Task: estimate the DFT (PBEsol) result for InSbOF$_5$ in C2/m, no. 12.
Answer: a 9.367 Å, lattice parameter b 7.068 Å, cell parameter along the c axis 8.379 Å, mass per unit volume 4.553 g/cc, mean nearest-neighbor separation 1.983 Å and lattice parameter β (conventional cell) 113.9 deg

Task: estimate the rVV10 result for GaB$_3$N$_2$P$_2$ in Pmm2, no. 25.
Answer: a 3.075 Å, lattice parameter b 6.802 Å, cell parameter along the c axis 5.374 Å, mass per unit volume 2.838 g/cc, mean nearest-neighbor separation 1.621 Å and d$_{min}$(P–first shell) 1.802 Å

Task: estimate the DFT (PBE) result for WSb in P-6m2 (at 10 GPa).
Answer: a 3.218 Å, cell parameter along the c axis 4.067 Å, mass per unit volume 13.92 g/cc, mean nearest-neighbor separation 2.754 Å and ⟨d⟩ from the Sb site to its 6 NNs 2.754 Å

Task: estimate the PBE+D3(BJ) result for MoTeSe in R3m, no. 160.
Answer: a 3.388 Å, cell parameter along the c axis 19.59 Å, mass per unit volume 7.739 g/cc, mean nearest-neighbor separation 2.593 Å, d$_{min}$(Se–first shell) 2.536 Å and first-shell Se bond distance (max.) 2.536 Å

Task: estimate the DFT (r2SCAN) result for TaNbO$_5$ in P2/m, no. 10 (biaxially strained by +1% in the (100) plane).
Answer: a 6.175 Å, lattice parameter b 3.825 Å, cell parameter along the c axis 7.414 Å, mass per unit volume 6.710 g/cc, mean nearest-neighbor separation 1.960 Å and d$_{min}$(O–first shell) 1.920 Å

Task: estimate the DFT (r2SCAN) result for CdHgS$_2$ in R3m, no. 160 (biaxially strained by +1.2% in the (0001) plane).
Answer: a 4.234 Å, cell parameter along the c axis 20.20 Å, mass per unit volume 5.991 g/cc, mean nearest-neighbor separation 2.566 Å, d$_{min}$(S–first shell) 2.560 Å and first-shell S bond distance (max.) 2.582 Å

Q: What does DFT (PBEsol) give for InGaAsSb in Pmm2, no. 25 ([010] axis strained uniaxially by -0.75%)?
A: The a is 4.287 Å, the lattice parameter b is 4.298 Å, the cell parameter along the c axis is 6.143 Å, the mass per unit volume is 5.593 g/cc, the mean nearest-neighbor separation is 2.579 Å and the d$_{min}$(In–first shell) is 2.641 Å.

Q: What does DFT (PBEsol) give for W$_2$MoSi$_6$ in C222, no. 21 (biaxially strained by +1.2% in the (100) plane)?
A: The a is 4.549 Å, the lattice parameter b is 8.029 Å, the cell parameter along the c axis is 6.673 Å, the mass per unit volume is 8.615 g/cc, the mean nearest-neighbor separation is 2.578 Å and the d$_{min}$(Si–first shell) is 2.572 Å.